crystal & symmetry & functional & constringence \\
\hline
AlBO₃ & No. 167 & r²SCAN with independent particles and HSE06's gap & 74.3 \\